Q: What does rev-vdW-DF2 give for the band of the Si-O stretch of O bonded to Ru and Si (mixed with the Si-O stretch of OH bonded to Si; the lower in wavenumber of 2 such; one mode per cell) at the reacting site after the step O-H* + O-Ru(C5H5)* → (O)2Ru* + CpH (earlier: RuCp2 binds at O-H and loses Cp as CpH) on amorphous SiO2 with 4.1 OH per nm² (1.5 nm² cell) (remark: such values missed their lab check in r2SCAN+rVV10; one small patch, and a learned potential made the glass; the product may have lower forms)?
A: The harm. freq. is 871 cm-1.

Q: What does PBE0-D3(BJ)//ωB97X-D3(BJ) give for gaseous CoCp(C2Me2)(CO) (name: (2-butyne)(carbonyl)(cyclopentadienyl)cobalt) (remark: not checked against measurements)?
A: The VDE of the anion after isomerisation is 1.55 eV.

Q: What does HSE06-D3(BJ)//r2SCAN+rVV10 give for the reaction Pd(OCH3)* + Cl* → Pd vacancy + PdCl(OCH3)(g) at a top Pd atom (originally bonded to 4 Cl) on α-PdCl2(110) (1.55 nm² cell) (remark: not checked against measurements)?
A: The energy cost of releasing the etch product from the surface into the gas phase is 5.38 eV.

Task: estimate the r2SCAN+rVV10 result for the etch step (*Si)(*SiH)2Si(CH3) + H2O(g) → (*Si)(*SiH)Si(CH3)(OH) + *SiH2 (H2O breaking the Si-Si chain bond) on slab of Si(110) whose top-layer atoms are each capped with one H (1.25 nm² cell).
Answer: new Si-O bond length in the product 1.69 Å and new Si-H bond length in the product 1.50 Å

Task: estimate the r²SCAN result for an O atom (bonded to 1 Ga and 2 Zn; 3.43 Å from the defect) at interstitial H (charge -1; as H on metal; nearest metals Zn at 1.7 Å, Zn at 1.7 Å, Zn at 3.1 Å, Zn at 3.1 Å and Zn at 3.3 Å) in amorphous oxide with a metal composition of In:Ga:Zn = 1:3:6 (remark: not checked against measurements; a learned potential made the glass; usually not the lowest form at this charge; without the cell's charged background, about 0.2 eV higher per unit of positive charge; with the core hole its sign may differ).
Answer: O 1s binding energy shift without final-state effects, relative to the O average in the defect-free film 0.16 eV and initial-state contribution to the O 1s binding energy shift, referenced to the same atom with no defect present 0.00 eV

Q: What does rev-vdW-DF2 on r2SCAN+rVV10 geometries give for one H atom on free-standing graphene with a Stone-Wales defect (remark: r2SCAN+rVV10 missed the one such barrier measured; bonds of the sheet break open; partly strain, at r2SCAN+rVV10's lattice constant)?
A: The TS energy for crossing the sheet (free-atom reference) is 1.11 eV, the saddle-point energy for passage through the sheet, referenced to ½ H2 is 3.53 eV and the TS energy for passing through the layer relative to the pristine-layer adatom is 2.06 eV.

Q: What does G0W0@ωB97X-D3(BJ)//ωB97X-D3(BJ) give for gaseous SnBrI3 (name: bromotriiodotin)?
A: The binding energy of occupied level 1 counted down from the HOMO, degenerate levels counted once is 10.1 eV.

Task: estimate the DD-PBE0 on HSE06 geometries result for an Al atom occupying a Hf lattice site neighboring an Al atom occupying a Zr lattice site in ZrHfO4 (No. 7) (polar orthorhombic phase, Hf and Zr in alternate (001) planes, charge -1, spin 1/2, about C1 symmetry) (remark: this charge is never the stable one).
Answer: net unpaired spin on all aluminum atoms combined -0.01 electrons, net unpaired spin on all hafnium atoms combined -0.01 electrons, net unpaired spin on all oxygen atoms combined 1.03 electrons and net unpaired spin on all zirconium atoms combined -0.01 electrons

Q: What does ωB97X-D3(BJ) give for the gas-phase SnH2Cl2···BH3 adduct formed prior to ligand exchange to SnH3Cl and BH2Cl (singlet)?
A: The entropy difference ΔS vs. free reactants (298 K, 1 bar) is -125.8 J/(mol K), the r_Sn–B (extra reactant–reactant bond) is 2.34 Å, the Mayer bond order (MBO) of the additional Sn–B bond linking the reactants is 0.40, the r_H–B (extra reactant–reactant bond) is 1.29 Å, the Mayer bond order (MBO) of the additional H–B bond linking the reactants is 0.56 and the net charge of the first reactant fragment from Hirshfeld population analysis is 0.19 e.

Q: What does r2SCAN + T-matrix and Boltzmann transport give for Ta on Ga's site in zinc-blende GaSb (F-43m) (neutral, 2 unpaired electrons, 1e20 defects/cm³) (remark: this method missed its lab check; leaves out scattering by the defect's spin or reorientation)?
A: The lattice thermal conductivity κL at 300 K in the mass-only approximation for defect scattering is 21.8 W/m-K and the lattice thermal conductivity κL at 300 K including only the force-constant perturbation of the defect is 22.8 W/m-K.

Q: What does DD-PBE0 on HSE06 geometries give for an oxygen divacancy in θ-Al2O3 (No. 12) (charge +1, spin 1/2, on the O site with 3 Al at a mean 1.83 Å and the O site with 3 Al at a mean 1.79 Å, about C1 symmetry, nucleus: Al with 5 O at 1.83 to 1.96 Å, 3.23 Å from the atom with the most spin) (remark: this charge is never the stable one; the isotropic part lacks core polarization)?
A: The ²⁷Al Fermi contact coupling A_iso is 30.1 MHz and the axial part b of the aluminum-27 hyperfine interaction (A∥ = A_iso + 2b) is 3.32 MHz.

Task: estimate the r²SCAN result for a Zn atom (bonded to 4 O; 3.48 Å from the defect) at an O vacancy with one H 4.1 Å away (charge -1; as H on metal; the missing O was bonded to 1 In and 3 Zn; the metals nearest to the vacant site are In at 1.4 Å, Zn at 1.8 Å, Zn at 2.1 Å, Zn at 2.7 Å and Zn at 3.3 Å) in non-crystalline In-Zn oxide of metal composition In:Zn = 1:3 (remark: not checked against measurements; a learned potential made the glass; it may ionize in a larger cell; metals trap two of the electrons, and in HSE06 such forms are almost never as stable as charge +1; without the cell's charged background, about 0.2 eV higher per unit of positive charge; with the core hole its sign may differ).
Answer: Zn 1s binding energy shift without final-state effects, relative to the Zn average in the defect-free film 0.03 eV and initial-state contribution to the Zn 1s binding energy shift, referenced to the same atom with no defect present -0.10 eV

Q: What does HSE give for a B interstitial defect in baddeleyite (ZrO2) (remark: a lower state may be missing; a further charge may be stable; this method missed its lab check)?
A: The q_min (lowest stable charge state) is -3 e.

Q: What does HISS give for O interstitial in amorphous In-Zn-O (In:Zn = 1:1) (at a site where it rests at charge 0 as a peroxide ion, with O bonded to Zn at 1.99 Å, In at 2.13 Å, Zn at 2.46 Å, and O bonded to Zn at 1.94 Å, In at 2.42 Å, Fermi level at the conduction band minimum, against ½O2) (remark: a learned potential made the glass; not checked against measurements, and a related check on crystals missed; one site in one model)?
A: The defect formation energy E^f[X^q] for q = 0 is 0.94 eV.

Task: estimate the optB88-vdW//rev-vdW-DF2 result for Ru(EtCp)2 adsorbed on Ru(10-15) precovered with 11.8 H per nm² (1.69 nm² cell) (remark: the same calculation in rev-vdW-DF2 missed its lab check on clean surfaces; an adsorbate's ring lies on the surface, and has nearly left its metal; an adsorbed state may be short-lived).
Answer: adsorbate binding energy (negative = attractive) -1.60 eV and adsorption energy penalty vs. the clean surface (positive = weaker binding) 1.26 eV

Task: estimate the r²SCAN result for an unbroken Si–N bond near the interface of nitrided SiO2 on (110) silicon (0.2 Å into the amorphous SiO2 from interface 1, total charge 0, reaction: Si-N + H2 → Si-H + H-N) (remark: one path at one site in one model; may include a change elsewhere in the stack; only H's modes are counted; not checked against measurements).
Answer: ΔE_ZPE‡ (forward, H) -0.023 eV, zero-point energy of the transition state minus that of the reactant state, with deuterium -0.017 eV, zero-point shift of the backward barrier, protium -0.120 eV, zero-point correction to the reverse barrier with deuterium -0.085 eV, zero-point energy correction to the reaction energy, with hydrogen 0.097 eV and ΔE_ZPE (reaction, D) 0.069 eV

Q: What does r2SCAN-D4/SMD//B3LYP-D4 with no outer waters give for Au(C2H3N3)(H2O)+ + C2H3N3 = Au(C2H3N3)2+ + H2O (aqueous) (ligand, in any protonation state: 1,2,4-triazole) (remark: the same calculation in ωB97M-V/SMD missed its lab check; the method's mean absolute error on like measurements is 10.1 log units)?
A: The common logarithm of the equilibrium binding constant at 25 °C is 8.7.

Task: estimate the r2SCAN ΔSCF on r2SCAN+rVV10 geometries result for a C atom (in C3H8N; bonded to 3 H and N) of the adsorbed product of the step Hf(NEtMe)4 → Hf(NEtMe)3* + NEtMe* on pristine β-Si3N4(0001) (coverage 0.67 per nm²) (remark: not checked against measurements; the surface is metastable, as it has a lower form; the product may have lower forms).
Answer: core-level C 1s binding-energy shift relative to C bonded to 3 H and N in gaseous Hf(NEtMe)4, a mean over 4 such atoms -0.37 eV, initial-state part of the C 1s shift relative to C bonded to 3 H and N in gaseous Hf(NEtMe)4, a mean over 4 such atoms 0.58 eV and screening contribution to the C 1s CLS relative to gas-phase TEMAHf (C bonded to 3 H and N, averaged over 4 such atoms) -0.95 eV

Q: What does HSE06 on r2SCAN geometries give for a Ga atom (neighbours O at 1.81, 1.84 and 1.86 Å; nearest metal Ga at 2.84 Å; 1.74 Å from the defect) with the most spin in its sphere at an O vacancy with one H 2.3 Å away (charge 0; as H on metal; the missing O was bonded to 3 Ga; the metals nearest to the vacant site are Ga at 1.6 Å, Ga at 1.7 Å, Ga at 1.9 Å, Zn at 3.2 Å and Ga at 3.3 Å) in amorphous Ga-Zn oxide (Ga:Zn = 5:1) (remark: not checked against measurements; a learned potential made the glass; this method's Ga and In couplings were 30 to 70% too small in two measured radicals; the isotropic part lacks core polarization; this form is never the stable one in HSE06)?
A: The isotropic hyperfine coupling a_iso of gallium-69 is 1664 MHz, the smallest-magnitude principal component of the ⁶⁹Ga HFC tensor is 1599 MHz, the ⁶⁹Ga hyperfine principal value (intermediate in magnitude) is 1600 MHz and the largest-magnitude principal component of the gallium-69 hyperfine interaction is 1792 MHz.

Task: estimate the transition-state theory on PBEsol with r2SCAN+rVV10's prefactor result for a single Au adatom on Al(100) (remark: the same calculation in r2SCAN+rVV10 missed its lab check on barriers).
Answer: adatom hop rate per path along the easy diffusion direction at 25 °C 4.3e-06 s⁻¹, adatom hop rate per path along the easy diffusion direction at 100 °C 0.017 s⁻¹, adatom hop rate per path along the easy diffusion direction at 250 °C 200 s⁻¹ and adatom hop rate per path along the easy diffusion direction at 400 °C 37000 s⁻¹

Q: What does r²SCAN give for rutile GeO2 (P42/mnm) doped with Ce on 2.08% of the Ge sites (7.5×10²⁰ cm⁻³) (periodic array of neutral dopants, at the undoped r2SCAN lattice, site symmetry mmm) (remark: not checked against measurements; another form is close in energy, and other methods may prefer it)?
A: The average first-shell distance around cerium is 2.142 Å, the distance from Ce to its closest neighboring atom is 2.125 Å, the max. Ce NN distance is 2.150 Å, the displacement Δr of Ce relative to the host lattice site is 0.00 Å, the ⟨dNN⟩ of the replaced atom in the pure host is 1.888 Å and the average linear lattice strain if the cell were allowed to relax is 0.457 %.

Task: estimate the LAK on r2SCAN geometries result for wurtzite CdS (P63mc) with Br on 2.78% of the S sites (5.5×10²⁰ cm⁻³) (periodic array of neutral dopants, at the undoped r2SCAN+rVV10 lattice, no spin-orbit coupling) (remark: not checked against measurements).
Answer: EF − E_CBM 0.878 eV

Q: What does r²SCAN give for GaSb (F-43m) with Te on 6.25% of the Sb sites (1.1×10²¹ cm⁻³) (periodic array of neutral dopants, at the undoped r2SCAN+rVV10 lattice, no spin-orbit coupling) (remark: not checked against measurements)?
A: The Ω_cell × rms electron–dopant matrix element Mkk′ for k and k′ 1.03 Å⁻¹ apart at 0.17 eV from the band edge is 40 eV Å³.

Q: What does ωB97M-V/SMD//B3LYP-D4 with 12 explicit outer waters give for aqueous [GaBr2(H2O)4]⁺ (octahedral, singlet)?
A: The total IAO charge on the outer water molecules is 0.56 e.

Q: What does ωB97X-D3(BJ) give for gaseous MgCl(NEtMe)⁻ (doublet, anion of: chloro(ethylmethylamido)magnesium)?
A: The zero-point vibrational energy (ZPVE) is 2.995 eV.

Task: estimate the binary-encounter-Bethe (BEB) theory on G0W0 levels//ωB97X-D3(BJ) result for gaseous InBr3(py) (name: tribromo(pyridine)indium) (remark: not checked against measurements).
Answer: Maxwellian electron-impact ionization rate coefficient at Te = 2 eV 1e-15 m³/s, Maxwellian electron-impact ionization rate coefficient at Te = 3 eV 8e-15 m³/s, Maxwellian electron-impact ionization rate coefficient at Te = 5 eV 4.8e-14 m³/s and Maxwellian electron-impact ionization rate coefficient at Te = 10 eV 2.3e-13 m³/s

Q: What does ωB97X-D3(BJ) give for the transition state of the gas-phase ligand exchange Ti(N(CH3)2)4 + Al(CH3)2Cl → Ti(N(CH3)2)3Cl + Al(N(CH3)2)(CH3)2 (singlet path)?
A: The absolute value of the imaginary frequency is 72 cm-1 and the net charge of the first reactant fragment from Hirshfeld population analysis is 0.14 e.

Q: What does LAK on r2SCAN geometries give for an O atom (bonded to 2 Ga and 1 Zn; 2.40 Å from the defect) at an O vacancy (charge +2; the missing O was bonded to 2 Ga and 1 Zn; nearest metals Ga at 2.3 Å, Ga at 2.5 Å, Ga at 2.6 Å, Zn at 3.1 Å and Ga at 3.4 Å) in non-crystalline Ga-Zn oxide of metal composition Ga:Zn = 2:1 (remark: such values missed their lab check; a learned potential made the glass)?
A: The ¹⁷O NMR quadrupolar coupling parameter C_Q is 4.94 MHz.

Task: estimate the RPBE at r2SCAN's lattice result for a B atom occupying an Al lattice site neighboring a N vacancy defect in wurtzite AlN (charge +2, Cs symmetry).
Answer: average B–N bond length over 3 bonds to the defect B 1.528 Å

Task: estimate the HSE06 on r2SCAN geometries result for an O atom (bonded to 1 In and 2 Ga; 3.93 Å from the defect) at an O vacancy holding one H (charge +1; as H on metal; the missing O was bonded to 1 In and 2 Ga; nearest metals Ga at 1.9 Å, In at 2.2 Å, Ga at 2.4 Å, Ga at 2.9 Å and Ga at 3.5 Å) in non-crystalline In-Ga oxide of metal composition In:Ga = 1:1 (remark: such values missed their lab check; a learned potential made the glass).
Answer: ¹⁷O NMR quadrupolar coupling parameter C_Q 5.82 MHz

Task: estimate the HSE06-D3(BJ)//r2SCAN+rVV10 result for the etch step (*Ge)(*GeF)GeF2 + H(g) → (*GeF)GeHF2 + *Ge• (H• breaking the Ge-Ge back bond; once the site has reacted with 1 F2) on Ge(110), with one F on each top Ge atom (1.36 nm² cell) (remark: not checked against measurements).
Answer: product energy with respect to the separated reactants -1.98 eV

Task: estimate the transition-state theory on RPBE//r2SCAN+rVV10 result for the reaction Al(CH3)3(g) → Al(CH3)2* + CH3* (dissociative adsorption) at the two atoms of one dimer (bare As and bare As) on clean β2(2×4) reconstruction of InAs(001) (the dimer is a top one, 2.96 nm² cell) (remark: r2SCAN+rVV10 missed its lab check on barriers).
Answer: lg(r/s⁻¹) per free surface site, gas → TS, 1 Torr, 400 °C -8.8, lg(r/s⁻¹) per free surface site, gas → TS, 1 Torr, 550 °C -7.1 and lg(r/s⁻¹) per free surface site, gas → TS, 1 Torr, 700 °C -5.9